compound & symmetry & case & method & remark & result \\
\hline
the gas-phase dissociative ionization e⁻ + SiH3(NiPr2) → SiH2(NiPr2)⁺ + H + 2 e⁻ & - & - & B2GP-PLYP-D3(BJ)//ωB97X-D3(BJ) & not checked against measurements & thermodynamic energy threshold E$_{thr}$ at 0 K 9.58 eV \\
3-atom Pt cluster on the W(110) surface & - & lowest-energy structure found, unreacted with the surface & RPBE & the same calculation in r2SCAN+rVV10 missed its lab check & cluster binding energy per atom vs. separated adatoms on the surface (positive = bound) 0.02 eV; single-atom removal energy, referenced to an isolated adatom on the surface 0.10 eV; energy per atom relative to the bulk metal -1.08 eV; average binding energy per atom of the supported cluster, free-atom reference (positive = bound) 5.91 eV \\
reaction CH2C(C)CH2* → CH2C(C)CH* + H* on Al-terminated RuAl(100) precovered with 1.9 tmm per nm² & - & 1.07 nm² cell, tmm: trimethylenemethane & RPBE//rev-vdW-DF2 & - & E$_{a}$ from the adsorbed reactant 1.91 eV; reverse barrier referenced to the products adsorbed separately 0.45 eV; ΔE$_{TS}$ relative to the clean surface (gas-phase reference for both) 0.22 eV \\
the reaction Ir(cyclo[CCHCHCHCH])(CO)2* → Ir(CO)2* + cyclo[CCHCHCHCH]* on Si-terminated IrSi(011) (axes b < a < c) & - & - & harmonic transition-state theory on RPBE//rev-vdW-DF2 & - & log10 of the forward rate coefficient in s⁻¹ at 200 °C 7.5; log10 of the forward rate coefficient in s⁻¹ at 300 °C 8.6; log10 of the forward rate coefficient in s⁻¹ at 400 °C 9.4; base-10 logarithm of the per-site reverse rate constant in s⁻¹ at 300 °C and unit coverages 4.6 \\
amorphous In-Ga-Zn-O (In:Ga:Zn = 1:1:4) & - & O atom (bonded to 1 Ga and 3 Zn; 3.04 Å from the defect) at an O vacancy (charge 0; the missing O was bonded to 1 Ga and 3 Zn; nearest metals Zn at 1.5 Å, Ga at 1.6 Å, Zn at 2.2 Å, Zn at 2.6 Å and Zn at 2.8 Å) & LAK on r2SCAN geometries & such values missed their lab check; a learned potential made the glass; includes a lasting rearrangement of the glass & nuclear quadrupole coupling constant C_Q of ¹⁷O -2.40 MHz \\
hydroxylated monoclinic HfO2(-111), with 2.3 terminal OH, 2.3 bridging OH and 2.3 H2O per nm² & - & reaction O-H* + SiMe3(NMe2) → O-SiMe3* + HNMe2 (first ligand exchange), in-plane supercell area of 1.31 nm² & r2SCAN+rVV10 & - & top of the slab's occupied states referenced to vacuum after the step once any gaseous product has left -6.30 eV; slab LUMO energy relative to vacuum after the reaction step (any gaseous product removed) -1.52 eV; outward dipole of the supercell after the reaction and removal of any gaseous by-product, minus that of the pre-reaction surface 0.18 e Å \\
bare TiN(100) & - & surface Ti atom (bonded to 5 N, and to C of the adsorbate; level with the adsorbate-free surface's top heavy atom) beside the adsorbed product of the step Ru(dmbd)(CO)3 → Ru(dmbd)(CO)2* + CO* (dmbd = 2,3-dimethylbutadiene), coverage 0.86 per nm² & r2SCAN ΔSCF on r2SCAN+rVV10 geometries & its lab check passed, but had no case like this; its calibration, in a metal, may not carry over; the product may have lower forms & Ti 2p3/2 core-level binding energy (CLBE, Fermi-level reference, aligned to one measured peak) 454.70 eV \\
H-terminated Si(100)-(2×1), one H per dimer atom & - & etch step (*Si)2(*SiH)SiH + HF(g) → (*Si)2SiHF + *SiH2 (HF breaking the Si-Si dimer bond), surface area of 1.18 nm² per cell & RPBE//r2SCAN+rVV10 & not checked against measurements & adsorption energy before reaction (negative if bound) 0.04 eV; E(product) − E(separated reactants) -0.75 eV \\
O–Mo pair (neutral atoms, isolated) & - & lowest state found, impact parameter b = 0, vs. E$_{cm}$ & scalar-relativistic Hartree-Fock & not checked against measurements & r$_{min}$ at 1000 eV 0.438 Å; r$_{min}$ at 3000 eV 0.2856 Å \\
hexagonal gallium nitride & - & Mn on the Ga site, ground-state configuration in each charge state & DFT-HSE06 & not checked against measurements & relaxation volume ΔV$_{rel}$ of the -1 charge state, Fermi energy at the valence band edge 4.4 Å3; V$_{rel}$ (q = -1, E$_{F}$ = CBM) -1.7 Å3; linear strain dependence of the formation energy under in-plane biaxial tension on (001), defect charge -1, Fermi level pinned at the valence band edge -63 meV/%; slope of defect formation energy vs. tensile strain, uniaxial stress along [100], charge -1, Fermi level at the valence band edge -21 meV/% \\
coincidence interface of Cu(111) with Ru(0001) & - & 13:12 lattice match, 16.1° rotation, strains of -2.7% and -2.7% in Ru & r2SCAN+rVV10 & not checked against measurements; an idealized interface & cleavage work within the copper, leaving the interfacial copper layer attached 3.85 J/m^2 \\
an N vacancy near the interface of SiO2 on the polar faces of GaN & - & 3.9 Å into the GaN from interface 1, the Ga face, (0001), of GaN against SiO2, at a site bonded to 4 Ga & DFT-HSE06 & one site in one model; this method missed its lab check & isotropic part of the 69Ga hyperfine tensor at the atom with the largest spin, charge state +2 93.4 MHz \\
interstitial H near the interface of amorphous HfO2 on amorphous InGaZnO4 & - & 5.4 Å into the amorphous InGaZnO4 from interface 2, bonded to 1 O at charge +1, bonded to 1 O at charge -1 & DFT-HSE06 & one site in one model; its depth differs with its charge & net spin polarization N↑ − N↓ in charge state +1 0.00 μ_B; nearest-neighbour distance of the H atom (H–O), q = +1 1.002 Å; IAO charge of the H atom, charge state +1 0.37 e \\
SrZrO$_{3}$ crystallized in a perovskite lattice & - & (111) layer, -2% equibiaxial strain, P21/c monodomain, pc axes a ≤ b ≤ c, constant-strain conditions at 0 K & DFT-PBEsol & not checked against measurements & isotropic average of the static dielectric tensor 32.1; static ε$_{r}$ perpendicular to the film surface 36.1; a-axis static dielectric constant 33.0; static relative permittivity along the b axis 31.6; static ε$_{r}$ along c 31.6 \\
amorphous In-Ga-Zn-O (In:Ga:Zn = 2:3:1) & - & Zn atom (bonded to 4 O; 3.42 Å from the defect) at an O vacancy (charge 0; the missing O was bonded to 1 In, 1 Ga and 1 Zn; nearest metals Ga at 1.4 Å, Zn at 2.0 Å, In at 2.0 Å, In at 3.3 Å and Zn at 3.4 Å) & DFT-r2SCAN & such values missed their lab check; a learned potential made the glass & ⁶⁷Zn quadrupole coupling constant (C_Q) 25.9 MHz; EFG asymmetry parameter η 0.12 \\
bond-switch-generated a-SiO$_{2}$ of normal density & - & reaction Si-O + HF → Si-F + H-O of one molecule with one Si-O bond, for one representative 1.61 Å Si–O bond, attacked Si coordinated by 4 O, leaving O by 2 Si, Si–O–Si angle 141° & rev-vdW-DF2 on r2SCAN+rVV10 geometries & the same calculation in r2SCAN+rVV10 missed its lab check on reaction energies; the glass is a bond-switching model & ΔE$_{r}$ with respect to the isolated gas molecule and the empty glass host (exothermic if < 0) 0.26 eV \\
wurtzite aluminum nitride & - & C on the N site, q = -1, defect density 1×10²⁰ cm⁻³, without phonon-carrier scattering & r2SCAN + T-matrix and Boltzmann transport & this method missed its lab check on dopants that give free carriers; the defect's scattering is probably a little low; the change in the bonds probably reaches beyond the atoms calculated & mean defect-induced phonon scattering rate at 2 THz 0.041 ns⁻¹; mean defect-induced phonon scattering rate at 3 THz 0.26 ns⁻¹; mean defect-induced phonon scattering rate at 4 THz 0.96 ns⁻¹; mean defect-induced phonon scattering rate at 6 THz 8.5 ns⁻¹; mean defect-induced phonon scattering rate at 8 THz 27 ns⁻¹; mean defect-induced phonon scattering rate at 12 THz 11 ns⁻¹ \\
amorphous In-Ga-Zn-O (In:Ga:Zn = 1:3:2) & - & O atom (bonded to 1 Ga and 2 Zn; 3.97 Å from the defect) at interstitial H (charge -1; as a hydroxyl; nearest metals Ga at 2.5 Å, Zn at 2.5 Å, Ga at 2.6 Å, In at 3.0 Å and Zn at 3.4 Å) & HSE06 on r2SCAN geometries & such values missed their lab check; a learned potential made the glass; metals trap two of the electrons, and in HSE06 such forms are almost never as stable as charge +1 & nuclear quadrupole coupling constant C_Q of ¹⁷O 5.54 MHz \\
the reaction CH2NH2* → CH2* + NH2* on Al/Ir-terminated IrAl(110) & - & - & harmonic transition-state theory on optB88-vdW//rev-vdW-DF2 & the same calculation in rev-vdW-DF2 missed its lab check on barriers & log10 of the forward rate coefficient in s⁻¹ at 200 °C 1.6; log10 of the forward rate coefficient in s⁻¹ at 300 °C 3.6; log10 of the forward rate coefficient in s⁻¹ at 400 °C 5.1; base-10 logarithm of the per-site reverse rate constant in s⁻¹ at 300 °C and unit coverages 4.5 \\
reaction Rh(C2H4)2(Cp)* → Rh(cyclo[CCHCHCHCH])(C2H4)2* + H* on Rh(111) precovered with 10.2 O per nm² & - & in-plane cell area 1.57 nm² & rev-vdW-DF2 & this method missed its lab check on clean surfaces' barriers; it binds differently on the clean surface & ΔE$_{TS}$ relative to the clean surface (gas-phase reference for both) 0.23 eV \\
GeSi3 & P-4m2 & Cd on Si's site, an ordered alloy, on the 2g site with 2 Si + 2 Ge neighbours at a mean 2.38 Å & DFT-r2SCAN & may be far off, from a poor partition & net atomic charge of Cd from Bader analysis, defect charge state -1 0.07 e; net atomic charge of Cd from Bader analysis, defect charge state -2 0.06 e \\
H$_{3}$PO$_{4}$-assisted hydrolysis of the Si–N bond in the silicon nitride cluster model SiH(OH)$_{2}$-NHSiH$_{3}$ in aqueous solution & - & associative attack at 1 molar etchant, with 3 more water molecules included explicitly & r2SCAN-D4/SMD//B3LYP-D4 & this method missed its lab check; in ωB97M-V/SMD it lies below a neighboring minimum, so is no barrier from that side & TS2 free energy referenced to the free reactants (H-transfer step, T = 25 °C) 3.7 kJ mol⁻¹ \\
the gas-phase dissociation SnMe2I⁻ → SnMe2 + I⁻ & - & - & ωB97M-V//ωB97X-D3(BJ) & not checked against measurements & D(0 K) 1.29 eV \\
gaseous Rh(acac) & - & acac: acetylacetonate & r2SCAN-D4//ωB97X-D3(BJ) & the singlet is spin-contaminated, so the true gap may be twice this; a ground state's spin is unsure & singlet–triplet gap (E$_{S}$ − E$_{T}$) -6.0 kJ mol⁻¹ \\
Zn–I pair (neutral atoms, isolated) & - & lowest state found, impact parameter b = 0, vs. E$_{cm}$ & scalar-relativistic LDA & not checked against measurements & r$_{min}$ at 1000 eV 0.643 Å; r$_{min}$ at 3000 eV 0.4598 Å \\
amorphous Al$_{2}$O$_{3}$ with 7.2 OH/nm² & - & MoO2Cl2 adsorbed on a full inhibitor layer of methanesulfonic acid (bound by MeSO3H + OH* → CH3SO3* + H2O; 3.6 per nm²), less one molecule per cell,, A = 1.11 nm² per cell & transition-state theory on HSE06-D3(BJ)//r2SCAN+rVV10 & not checked against measurements; one patch of a glass that a learned potential made; the slab has a lower form; with estimated vibrations & Arrhenius desorption activation energy of the intact molecule at 400 °C 1.34 eV; log10 of the rate constant for non-dissociative desorption in s⁻¹ at 250 °C 4.6; log10 of the rate constant for non-dissociative desorption in s⁻¹ at 400 °C 7.5; log10 of the rate constant for non-dissociative desorption in s⁻¹ at 550 °C 9.4 \\
fourth intermediate in the aqueous cleavage of the Ge-O bond of Ge(OH)2F-OSiH3 (a cluster model of SiGe's oxide) by HF with H3O⁺ & - & 3 further explicit waters, etchant at 1 mol/L, its parts already together, associative path; at this point: adduct & ωB97M-V/SMD//B3LYP-D4 & - & WBI of the Ge–O bond to the leaving group 0.46; IAO net charge q(Ge) of the central atom 1.80 e; IAO charge on the leaving O -0.83 e \\
amorphous gallium-zinc oxide (5:1 Ga:Zn) & - & O atom (bonded to 3 Ga; 2.72 Å from the defect) at an O vacancy (charge 0; the missing O was bonded to 3 Ga; nearest metals Ga at 1.4 Å, Ga at 1.5 Å, Ga at 2.1 Å, Ga at 3.2 Å and Ga at 3.3 Å) & HSE06 on r2SCAN geometries & such values missed their lab check; a learned potential made the glass & nuclear quadrupole coupling constant C_Q of ¹⁷O 6.69 MHz \\
clean TiSi$_{2}$(001) with the C54 structure & - & reaction MoO2(acac)2 → MoO(acac)2* + O* (with further changes of bonds; MoO2(acac)2 = bis(acetylacetonato)dioxomolybdenum), lateral cell area 1.57 nm², under 10 Pa of gas & transition-state theory on rev-vdW-DF2//r2SCAN+rVV10 & this method missed its lab check on sticking probabilities; a higher saddle may lie on the way; its electronic state is in doubt; other bonds change too; the slab has a lower form & log k$_{b}$ (base 10, backward reaction, s⁻¹) at 250 °C 8.4; base-10 logarithm of the reactive sticking coefficient, 250 °C 0.0 \\
α-calcium fluoride & - & complex formed by a missing F atom and Cl on the F site, at the energy minimum of the migration path & DFT-HSE06 & not checked against measurements & relaxation volume ΔV$_{rel}$ of the +1 charge state, Fermi energy at the valence band edge 16.3 Å3; V$_{rel}$ (q = +1, E$_{F}$ = CBM) 28.5 Å3 \\
gaseous Sn(OMe)2 & - & name: dimethoxotin & binary-encounter-Bethe (BEB) theory on Hartree-Fock orbitals with an ωB97M-V threshold & not checked against measurements & total electron-impact ionization cross section at 70 eV 12.3 Å²; total electron-impact ionization cross section at 100 eV 12.1 Å²; total electron-impact ionization cross section at 200 eV 9.76 Å²; total electron-impact ionization cross section at 500 eV 5.80 Å²; total electron-impact ionization cross section at 1000 eV 3.53 Å² \\
SiClI$_{3}$ adsorbate on PtSi(011) with Si termination, indexed with axes b < a < c & - & - & rev-vdW-DF2 & a pose with a barely broken bond is lower; some starts fell apart, so it may be short-lived & zero-point energy change on adsorption (ΔZPE) 0.01 eV; net charge of the adsorbed species by Bader analysis -0.01 e; work function shift on adsorption at 1 adsorbate per 1.58 nm² -0.06 eV; ω$_{max}$ of the adsorbate (harmonic) 532 cm⁻¹ \\